Zn-substituted InAlP2 (P-4m2, 6.25% of In atoms replaced, dopant density 6.8×10²⁰ cm⁻³), chemically ordered alloy, periodic neutral impurities, r2SCAN lattice of the undoped host, spin-orbit coupling neglected by DFT-r2SCAN (remark: not checked against measurements) -> valence band maximum relative to the Fermi level 0.203 eV, ε_c − ε_F 2.116 eV
SiGe (space group F-43m) doped with Cd to 1.5×10²¹ cm⁻³ (6.25% substitution of Si), chemically ordered alloy, periodic neutral impurities, r2SCAN lattice of the undoped host, spin-orbit coupling neglected by TASK on r2SCAN geometries (remark: not checked against measurements) -> hole Fermi energy E_v − E_F of the undoped host at equal hole density in the rigid-band approximation 0.744 eV, rigid-band DOS at E_F of the host at the same p-type carrier concentration 7e+21 per eV per cm³
P-4m2 InAlP2 doped with 1.4×10²¹ cm⁻³ Mg (12.5% of the In sites), chemically ordered alloy, periodic neutral impurities, r2SCAN lattice of the undoped host, spin-orbit coupling neglected by DFT-r2SCAN (remark: not checked against measurements) -> hole Fermi energy E_v − E_F of the undoped host at equal hole density in the rigid-band approximation 0.297 eV, rigid-band DOS at E_F of the host at the same p-type carrier concentration 9.4e+21 per eV per cm³
CdTe (F-43m) with N on 6.25% of the Te sites (9.0×10²⁰ cm⁻³), periodic array of neutral dopants, at the undoped r2SCAN+rVV10 lattice, no spin-orbit coupling by LAK on r2SCAN geometries (remark: not checked against measurements) -> valence band maximum relative to the Fermi level 0.172 eV, ε_c − ε_F 1.200 eV
Be-doped Ge (Fd-3m, 6.8×10²⁰ cm⁻³, 1.56 at.% substitutional Be), periodic dopants in charge state q = 0, undoped lattice parameters from r2SCAN, w/o SOC, CB edge taken as E_c(L) by HSE06 on r2SCAN geometries (remark: not checked against measurements) -> hole Fermi energy E_v − E_F of the undoped host at equal hole density in the rigid-band approximation 0.489 eV, rigid-band DOS at E_F of the host at the same p-type carrier concentration 4.7e+21 per eV per cm³
γ-InSe (R3m) with P on 2% of the Se sites (3.4×10²⁰ cm⁻³), bulk layered crystal, periodic array of neutral dopants, site beside 3 In (in its layer's lower half, along z), at the undoped r2SCAN+rVV10 lattice, site symmetry 3m, no spin-orbit coupling by TASK on r2SCAN+rVV10 geometries (remark: not checked against measurements; another form is close in energy, and other methods may prefer it) -> valence band maximum relative to the Fermi level 0.211 eV, ε_c − ε_F 1.635 eV
SiGe (F-43m) with Tl on 1.56% of the Si sites (3.7×10²⁰ cm⁻³), ordered alloy, periodic array of neutral dopants, at the undoped r2SCAN lattice, no spin-orbit coupling by DFT-r2SCAN (remark: not checked against measurements) -> hole Fermi energy E_v − E_F of the undoped host at equal hole density in the rigid-band approximation 0.190 eV, rigid-band DOS at E_F of the host at the same p-type carrier concentration 3e+21 per eV per cm³
S-site-doped 2H-WS2 (P63/mmc) with an atomic ratio Sb/(S + Sb) of 2.08% (7.7×10²⁰ cm⁻³), non-SOC calculation, bulk layered phase, ordered array of charge-neutral dopants, undoped lattice constants from r2SCAN+rVV10 by r2SCAN on r2SCAN+rVV10 geometries (remark: not checked against measurements) -> hole Fermi energy E_v − E_F of the undoped host at equal hole density in the rigid-band approximation 0.424 eV, rigid-band DOS at E_F of the host at the same p-type carrier concentration 3.1e+21 per eV per cm³